DFT results

Compound & Case & Method & Remark & Result \\
\hline
m-HfO2(-111) surface with mixed hydroxylation, 2.3 bridging and 2.3 terminal OH per nm² & reaction O-H* + HfCl4 → O-HfCl3* + HCl (first ligand exchange), 1.31 nm² cell & r2SCAN+rVV10 & not checked against measurements; other bonds change too & reactant adsorption energy (negative if bound) -3.01 eV \\
Si(111), with one F on each top Si atom & etch step (*Si)3SiF + NF3(g) → (*Si)2SiF2 + *Si(NF2) (NF3 breaking the Si-Si back bond), 1.15 nm² cell & RPBE//r2SCAN+rVV10 & not checked against measurements & reactant adsorption energy before reaction (negative means binding) 0.18 eV; reaction energy ΔE = E(product) − E(separated reactants), most favorable site found 0.08 eV \\
α-cristobalite SiO2(101) with 4.9 single silanols per nm² & reaction Ga-O-H* + GaMe3 → Ga-O-GaMe2* + CH4 (next cycle's ligand exchange; following O-H* + GaMe3 → O-GaMe2* + CH4 and then O-GaMe2* + H2O → O-GaMe(OH)* + CH4 and then O-GaMe(OH)* + H2O → O-Ga(OH)2* + CH4; the grafted Ga is bonded to one O and one OH of the surface), 1.63 nm² cell & HSE06-D3(BJ)//r2SCAN+rVV10 & not checked against measurements; the starting surface has a lower form & E_ads before reaction (negative = bound) -0.92 eV; ΔE_rxn (separated reactants → separated products) -1.25 eV; final-state energy with the by-product desorbed, referenced to the isolated reactants (best site found) -1.36 eV; energy of the adsorbed products relative to the separated reactants, prior to desorption -1.36 eV; ΔE for desorption of the volatile product 0.11 eV \\
otherwise H-terminated Ge(001)-(2×1) & reaction NH3(g) → NH2* + H* (dissociative adsorption; NH2 goes to the Ge atom and H to the Sn atom) at the two atoms of one dimer (bare Ge and bare Sn), 2.56 nm² cell & r2SCAN+rVV10 & not checked against measurements & reactant adsorption energy (negative if bound) -1.15 eV; energy of the product relative to the separated reactants -0.76 eV \\
GaN(0001), with three Cl for every four top Ga atoms & ligand transfer Cl* + Al(CH3)3 → CH3* + AlCl(CH3)2, which hands CH3 to a top Ga atom (originally bonded to 3 N and 2 Cl), 1.05 nm² cell & RPBE//r2SCAN+rVV10 & not checked against measurements; the polar slab has an unscreened field & reactant adsorption energy before reaction (negative means binding) 0.90 eV; ΔE_rxn (separated reactants → adsorbed products, before desorption) 0.49 eV \\
H-terminated Ge(111) (one H per surface Ge atom) & etch step (*Ge)Ge(OH)3 + H2O(g) → *GeH + Ge(OH)4(g) (H2O breaking the last Ge-Ge back bond; once the site has reacted with 2 H2O), 1.25 nm² cell & rev-vdW-DF2//r2SCAN+rVV10 & not checked against measurements & E_ads of the reactant (negative if bound) -0.46 eV \\
fluorinated monoclinic ZrO2(-111), with 18.0 F per nm² & etch step *ZrF4 + HCl(g) → *ZrF4-Cl + H (on 1 O), where Cl is shared with Zr (HCl splitting its H-Cl bond), at a site with one Zr that starts bonded to O at 1.97, O at 1.99, O at 2.24, F at 2.02, F at 2.07, F at 2.16 and F at 2.36 Å, 1.33 nm² cell & rev-vdW-DF2//r2SCAN+rVV10 & not checked against measurements; the surface is metastable, as it has a lower form & E_ads of the reactant (negative if bound) -0.33 eV \\
otherwise H-covered InN(0001) & reaction N2H4(g) + CH3* → N2H3* + CH4(g) (exchange with a surface group; the molecule's H atom bonds to the surface group's C atom, and the rest of the molecule stays on the surface) at a surface In atom, H on three top atoms in four, a neighbouring In bears H, 1.30 nm² cell & RPBE//r2SCAN+rVV10 & not checked against measurements & reactant adsorption energy (negative if bound) -0.82 eV; ΔE_rxn from the separated reactants to the adsorbed products, prior to desorption -0.04 eV \\
clean ZnO(10-10) surface (wurtzite, B4) & reaction Ti(OiPr)4 → Ti(OiPr)3* + OiPr* (dissociative adsorption), 1.34 nm² cell & RPBE//r2SCAN+rVV10 & not checked against measurements & reactant adsorption energy (negative if bound) -0.26 eV; energy of the product relative to the separated reactants 0.16 eV; E_rxn at the most stable site found (product vs. separated reactants) -0.09 eV \\
clean InP(110) & reaction Zn(C2H5)2(g) → ZnC2H5* + C2H5* (dissociative adsorption; ZnC2H5 goes to the P atom and C2H5 to the In atom) at two bonded surface atoms (bare In and bare P), 1.47 nm² cell & r2SCAN+rVV10 & not checked against measurements & E_ads before reaction (negative = bound) -1.05 eV; energy of reaction from isolated reactants to product -1.48 eV \\
LiF surface with (100) orientation & ligand transfer F* + Al(C2H5)3 → C2H5* + AlF(C2H5)2, which hands C2H5 to a top Li atom (originally bonded to 5 F), 1.18 nm² cell & rev-vdW-DF2//r2SCAN+rVV10 & not checked against measurements & reactant adsorption energy before reaction (negative means binding) -0.98 eV; ΔE_rxn (separated reactants → separated products) 1.61 eV; ΔE_rxn (separated reactants → adsorbed products, before desorption) 0.94 eV; desorption energy of the gaseous reaction product 0.67 eV \\
(0001) face of β-Si3N4 bearing 6.0 NH2 and 6.0 NH per 100 Å² & reaction N-H* + SiH3(NEt2) → N-SiH3* + HNEt2 (first ligand exchange), 1.50 nm² cell & RPBE//r2SCAN+rVV10 & not checked against measurements & E_ads before reaction (negative = bound) 0.28 eV; ΔE_rxn (separated reactants → separated products) -0.23 eV; energy of the adsorbed products relative to the separated reactants, prior to desorption 0.19 eV; ΔE for desorption of the volatile product -0.42 eV \\
pristine AlN(10-10) surface & reaction Ti(NMe2)4 → Ti(NMe2)3* + NMe2* (dissociative adsorption), 0.93 nm² cell & rev-vdW-DF2//r2SCAN+rVV10 & not checked against measurements & reactant adsorption energy (negative if bound) -4.17 eV; energy of the product relative to the separated reactants -4.42 eV \\
amorphous Al2O3 (bare surface) & etch step NF3(g) → 2 F (each on 1 Al) + NF (on 2 Al and 2 O), with the surface's Al-O formed, and Al-O parted (NF3 breaking its N-F bond), 1.11 nm² cell & r2SCAN+rVV10 & not checked against measurements; one patch of a glass that a learned potential made & E_ads of the reactant (negative if bound) -0.50 eV; E(product) − E(separated reactants) -4.21 eV \\
4H-SiC(0001) passivated by one OH per top Si atom & reaction O-H* + AlMe3 → O-AlMe2* + CH4 (first ligand exchange), 0.98 nm² cell & HSE06-D3(BJ)//r2SCAN+rVV10 & not checked against measurements; on the hexagonally stacked one of this polytype's two terraces & E_ads before reaction (negative = bound) -0.82 eV; ΔE_rxn (separated reactants → separated products) -2.37 eV; energy of the adsorbed products relative to the separated reactants, prior to desorption -2.54 eV; ΔE for desorption of the volatile product 0.17 eV \\
clean InAs(001) beta2(2x4) & reaction H2S(g) → SH* + H* (dissociative adsorption) at the two atoms of one dimer (bare As and bare As), the dimer is a top one, 2.96 nm² cell & HSE06-D3(BJ)//r2SCAN+rVV10 & not checked against measurements & reactant adsorption energy (negative if bound) -0.76 eV; energy of the product relative to the separated reactants 0.10 eV \\
Si0.5Ge0.5 (100) with each dimer carrying OH on its Si atom and H on its Ge atom, alternating from one side of the row to the other & reaction O-H* + Si2Cl6 → O-Si(SiCl3)Cl2* + HCl (first ligand exchange; SiCl3 = trichlorosilyl), 1.22 nm² cell & rev-vdW-DF2//r2SCAN+rVV10 & not checked against measurements; one random arrangement of the alloy & reactant adsorption energy (negative if bound) -0.50 eV; ΔE_rxn from the separated reactants to the separated products -0.58 eV; best-site reaction energy including product desorption, from separated reactants to separated products (best of the sites found) -0.66 eV; ΔE_rxn from the separated reactants to the adsorbed products, prior to desorption -0.80 eV; energy cost of desorbing the gaseous product from the surface 0.22 eV \\
(100) surface of β-ZrF4 & ligand transfer F* + SiCl4 → Cl* + SiFCl3, which hands Cl to a top Zr atom (originally bonded to 6 F; already with 1 Cl in place of as many F), 1.54 nm² cell & RPBE//r2SCAN+rVV10 & not checked against measurements & reactant adsorption energy before reaction (negative means binding) 0.67 eV; ΔE_rxn (separated reactants → separated products) 0.47 eV; ΔE_rxn (separated reactants → adsorbed products, before desorption) 0.94 eV; desorption energy of the gaseous reaction product -0.48 eV \\
SnF4(001) & ligand transfer F* + AlCl(CH3)2 → Cl* + AlF(CH3)2, which hands Cl to a top Sn atom (originally bonded to 6 F), 1.65 nm² cell & RPBE//r2SCAN+rVV10 & not checked against measurements & reactant adsorption energy before reaction (negative means binding) -0.97 eV; ΔE_rxn (separated reactants → separated products) -0.42 eV; ΔE_rxn (separated reactants → adsorbed products, before desorption) -0.68 eV; desorption energy of the gaseous reaction product 0.26 eV \\
clean anatase TiO2(101) & etch step NF3(g) → F (on 1 Ti) + F (on 2 Ti) + NF (on 1 O), which frees NOF, with the surface's Ti-O and Ti-O parted (NF3 breaking its N-F bond), 1.16 nm² cell & RPBE//r2SCAN+rVV10 & not checked against measurements & reactant adsorption energy before reaction (negative means binding) 0.20 eV; E(product) − E(separated reactants) -3.31 eV \\
five-coordinate site of ScF3(100) & ligand transfer F* + Zn(CH3)2 → CH3* + ZnF(CH3), which hands CH3 to a top Sc atom (originally bonded to 5 F), 1.62 nm² cell & r2SCAN+rVV10 & not checked against measurements & reactant adsorption energy before reaction (negative means binding) -1.31 eV; energy change of reaction at infinite separation of reactants and products, using the lowest-energy form of the surface found 1.70 eV \\
LaF3 surface with (0001) orientation & ligand transfer F* + TiCl4 → Cl* + TiFCl3, which hands Cl to a top La atom (originally bonded to 9 F; already with 1 Cl in place of as many F), 1.33 nm² cell & HSE06-D3(BJ)//r2SCAN+rVV10 & not checked against measurements; other bonds change too & reactant adsorption energy before reaction (negative means binding) -1.42 eV; ΔE_rxn (separated reactants → separated products) -0.43 eV; ΔE_rxn (separated reactants → adsorbed products, before desorption) -1.80 eV; desorption energy of the gaseous reaction product 1.38 eV \\
ZnF2 surface with (110) orientation & ligand transfer F* + AlCl(CH3)2 → CH3* + AlFCl(CH3), which hands CH3 to a top Zn atom (originally bonded to 5 F; already with 1 CH3 in place of as many F), 1.65 nm² cell & RPBE//r2SCAN+rVV10 & not checked against measurements & reactant adsorption energy before reaction (negative means binding) -0.95 eV; ΔE_rxn (separated reactants → adsorbed products, before desorption) -0.30 eV \\
hydroxylated rutile SnO2(110) with 4.7 terminal OH and 4.7 μ-OH per nm² & reaction OH* + N2H4 → NHNH2* + H2O (surface group's replacement), 1.29 nm² cell & rev-vdW-DF2//r2SCAN+rVV10 & not checked against measurements; sensitive to the slab's thickness & reactant adsorption energy (negative if bound) -0.67 eV; best-site reaction energy including product desorption, from separated reactants to separated products (best of the sites found) -0.09 eV; ΔE_rxn from the separated reactants to the adsorbed products, prior to desorption -0.30 eV \\
bare Cu(110) facet & reaction Ti(NMe2)4 → Ti(NMe2)3* + NMe2* (dissociative adsorption), 1.08 nm² cell & rev-vdW-DF2//r2SCAN+rVV10 & not checked against measurements & reactant adsorption energy (negative if bound) -1.57 eV; energy of the product relative to the separated reactants -1.43 eV; E_rxn at the most stable site found (product vs. separated reactants) -1.93 eV \\